{"compound": "WSSe", "space_group": "Cm", "method": "rev-vdW-DF2", "remark": "doubtful", "electron band mass [m_e]": 0.52}